Calculated properties

## orthorhombic PbIBr (Pnma)
r²SCAN+rVV10 results
electron mass (along b): 0.31 m_e
electron mass (along a): 0.60 m_e
electron mass (along c): 0.62 m_e

## tetragonal Co2CuGe (I4/mmm)
DFT (r2SCAN) results
states at the Fermi level per eV per atom of its element (Co 3d): 1.06
states at the Fermi level per eV per atom of its element (Cu 3d): 0.28
states at the Fermi level per eV per atom of its element (Ge 4s): 0.014
states at the Fermi level per eV per atom of its element (Ge 4p): 0.12

## V3Ru4Ge (Pmmm)
DFT (r2SCAN) results
magnetisation: 0.24 T
spin polarisation at Fermi level: 72 %

## trigonal CsCe2Br6 (P-31m)
r²SCAN+U results
electrons per atom (filled shells, Br 4p): 5.5
band centre from the valence band top (filled shells, Br 4p): -5.30 eV

## triclinic CsTaVS5 (P-1)
r²SCAN+rVV10 shifted to the HSE06 gap results
refractive index at long wavelengths: 2.77
electronic permittivity: 7.66
refractive index at 589 nm: 3.00
birefringence at long wavelengths: 0.704
birefringence at 589 nm: 1.123
onset of direct absorption at 1 per μm: 1.46 eV

## monoclinic Rb3CeDy2S6 (C2/m)
r²SCAN+rVV10 results
nearest neighbours (Dy–S): 2.77 Å
nearest neighbours (Ce–S): 2.86 Å
nearest neighbours (Rb–S): 3.27 Å

## CsSnPO4 (Pnma)
DFT (r2SCAN) results
volume: 20 Å³/atom

## orthorhombic Rb2MgPo2 (Ibam)
hybrid DFT (HSE06) results
computed band gap: 2.2 eV

## triclinic C10H14N3NaO5S (P-1)
r²SCAN+rVV10 results
mean Bader basin volume (Na): 8.6 Å³
mean Bader basin volume (C): 8.8 Å³
mean Bader basin volume (O): 17.1 Å³
mean Bader basin volume (N): 13.8 Å³
mean Bader basin volume (H): 4.2 Å³
mean Bader basin volume (S): 31.7 Å³

## monoclinic MgGa2S4 (C2/c)
r²SCAN + spin-orbit coupling results
valence spin splitting: 0.00 meV
valence spin splitting coefficient α: 0.00 eV Å
conduction spin splitting: 0.00 meV
conduction spin splitting coefficient α: 0.00 eV Å

## Ti4Te5S (C2/m)
DFT (r2SCAN) results
interband ε2 (0.5 eV): 23
interband ε2 (0.75 eV): 19
interband ε2 (1 eV): 27
interband ε2 (1.25 eV): 30
interband ε2 (1.5 eV): 23
interband ε2 (2 eV): 14

## AlNSeBr3 (P21/c)
r²SCAN+rVV10 results
electron density of states mass: 11 m_e
effective density of conduction states at 300 K: 9.1e+20 per cm³
distance to the next conduction band: 0.00 eV
hole mass: 5.6 m_e
hole density of states mass: 11 m_e
effective density of valence states at 300 K: 9.5e+20 per cm³